Simulation summary

gaseous MoCl3(NCMe), name: (acetonitrile)trichloromolybdenum; ωB97M-V//ωB97X-D3(BJ) (remark: not checked against measurements; the ion may have a lower form); adiabatic electron affinity (the anion is rearranged): 2.50 eV
(CH3)2NNH2 adsorbed on Ru(0001) precovered with 2.5 acac per nm², 1.59 nm² cell, acac: acetylacetonate; r2SCAN+rVV10//rev-vdW-DF2 (remark: the same calculation in rev-vdW-DF2 missed its lab check on clean surfaces); adsorption energy (negative if bound): -1.21 eV
β-phase Si3N4 (0001) surface functionalized with NH2 at 6.0 groups/nm² and NH at 6.0 groups/nm², etch step (*N)2SnF2 + HF(g) + H2O(g) → (*N)SnF3···*NH + H2O(g) (HF adding across the Sn-N back bond, with H2O as the proton's relay; once the site has reacted with 1 HF; Sn in place of the reacting Si atom; the site also has a dative bond to *NH2), supercell cross-section 1.50 nm²; r2SCAN+rVV10 (remark: a proton is already shared or passed in the adsorbed state); zero-point correction to the activation barrier (from the adsorbed state): -0.06 eV; zero-point correction to the co-adsorption energy of both molecules before reaction: 0.15 eV
a-Ga-Zn-O (cation ratio Ga:Zn = 1:1), O atom (bonded to 2 Ga and 1 Zn; 2.96 Å from the defect) at an O vacancy (charge 0; the missing O was bonded to 2 Ga and 1 Zn; nearest metals Ga at 1.6 Å, Zn at 1.7 Å, Ga at 2.8 Å, Zn at 3.0 Å and Ga at 3.2 Å); HSE06 on r2SCAN geometries (remark: such values missed their lab check; a learned potential made the glass); quadrupole coupling C_Q of ¹⁷O: 5.12 MHz
bcc Mo Σ3 (112)[1-10] symmetric tilt grain boundary containing Ga solute, 1 solute atom per 0.73 nm²; RPBE (remark: only its sign in r2SCAN was checked against measurements); Rice-Wang change in the work of separation per solute atom (negative if embrittling) (solute at its most stable site on either fracture surface): -1.18 eV
bare Ge(100) p(2×2) surface with tilted dimers, C atom (bonded to 3 H and C; one of 4 alike) of intact adsorbed Si(OEt)4, θ = 0.78 nm⁻²; HSE06 ΔSCF on r2SCAN+rVV10 geometries (remark: not checked against measurements); core-level C 1s binding-energy shift (relative to C bonded to 3 H and C in gaseous Si(OEt)4): -0.51 eV
reaction Al(CH3)2Cl* → Al(CH3)Cl* + CH3* on Al-terminated γ-TiAl(110) precovered with 7.3 Br per nm², cell cross-section 1.37 nm^2; optB88-vdW//rev-vdW-DF2 (remark: the same calculation in rev-vdW-DF2 missed its lab check on clean surfaces' barriers; the surface itself rearranges; the layer has a lower arrangement that the search missed; the barrier may be too high, as the path starts above the reactants' lowest state; may include a further rebuilding of the surface); activation barrier from the adsorbed reactant: 0.98 eV
zero-bias MIM junction of FE Hf0.5Zr0.5O2(001) (Pca2_1) with Ti(0001) on both sides, 8 cation planes thick, ordered alloy, hcp Ti strained to fit the film, abrupt single-domain model, polarization counted from cubic fluorite, at the interface that the polarization points toward; r2SCAN+rVV10 (remark: not checked against measurements; the film became distorted at an interface; the film reconstructed here); distance from the film's outermost cations to the electrode's first plane: 2.59 Å; buckling of the electrode's first plane: 0.33 Å; Bader charge of the nearer half of the electrode: 5.90 e/nm²; mean Bader charge of the film's outermost O: -1.40 e; greatest height of the film's O beyond its outermost cations: 1.56 Å
a-In-Zn-O (cation ratio In:Zn = 2:1), O atom (bonded to 3 In and 1 Zn; 2.92 Å from the defect) at an O vacancy (charge +2; the missing O was bonded to 4 In; nearest metals In at 2.3 Å, In at 2.4 Å, In at 2.5 Å, In at 2.8 Å and Zn at 3.4 Å); r2SCAN (remark: not checked against measurements; a learned potential made the glass; without the cell's charged background, about 0.2 eV higher per unit of positive charge; with the core hole its sign may differ); initial-state O 1s binding-energy shift (relative to its element's mean in the defect-free film): 0.60 eV; initial-state O 1s binding-energy shift (relative to the same atom without the defect): 0.31 eV
cubic RuSi (Pm-3m, No. 221), random distribution of Cl on the Si sublattice, c = 6.1/100 per lattice site, or 12% relative to Si sites only, static ions, directional average; PBEsol + Kubo-Greenwood; residual resistivity: 86.9 μΩ cm; residual resistivity per defect concentration: 14 μΩ cm per % of sites
W(NtBu)2(NMe2)2 adsorbed on bare Al(111), coverage 0.69 per nm², intact; r2SCAN+rVV10 (remark: this method missed its lab check); adsorption energy (negative if bound): -1.47 eV
wurtzite AlN (P63mc), interstitial Cr, charge +3, 3 unpaired electrons, no free-carrier scattering, 1e20 defects/cm³, averaged over directions; r2SCAN + T-matrix and Boltzmann transport (remark: this method missed its lab check on dopants that give free carriers; the defect's scattering is probably a little low; leaves out scattering by the defect's spin or reorientation); lattice thermal conductivity at 300 K (free paths limited by boundaries to 20 nm): 24.6 W/(m K); lattice thermal conductivity at 300 K (free paths limited by boundaries to 100 nm): 47.3 W/(m K); lattice thermal conductivity at 300 K (free paths limited by boundaries to 1000 nm): 82.0 W/(m K)
TS2 (Si–Ge hydrolysis by H2O, SiGe model cluster Si(GeH3)(OH)2-GeH3, aqueous phase), 2 further explicit waters, in pure water, associative path; at this point: Si-Ge breaks; ωB97M-V/SMD//B3LYP-D4; Si-Ge Wiberg bond order (bond to the leaving group): 0.16; intrinsic atomic orbital charge on the central Si: 1.50 e; intrinsic atomic orbital charge on the leaving Ge: -0.38 e
metathesis reaction TiF4 + SiCl(CH3)3 → TiClF3 + SiF(CH3)3 in the gas phase; ωB97M-V//ωB97X-D3(BJ) (remark: not checked against measurements); activation enthalpy at 298 K (from separated reactants, singlet path): 66.9 kJ/mol
polar Pca2₁ phase of ZrO2 with 12.5 cat.% Gd and F on 6.25% of anion sites, zero stress, single Zr28Gd4O60F4 SQS, homogeneous polarization switching via Pbcm, O ions crossing the cation planes; LDA (remark: not checked against measurements); switching barrier: 126.4 meV per formula unit; energy of the reversed state relative to the start, with the dopants left in place: 3.9 meV per formula unit; spontaneous polarization (half the charge switched along c): 63.4 μC/cm²
cassiterite (SnO2), Co_Sn defect, lowest formation energy configuration for each q; HSE06 (remark: the spin is unsure; the supercell may bias an open shell's anisotropy; not checked against measurements); lowest principal value of the elastic dipole (positive if it expands the crystal) (charge +1, Fermi level at the valence band top): -16.0 eV; middle principal value of the elastic dipole (positive if it expands the crystal) (charge +1, Fermi level at the valence band top): -14.9 eV; highest principal value of the elastic dipole (positive if it expands the crystal) (charge +1, Fermi level at the valence band top): -10.5 eV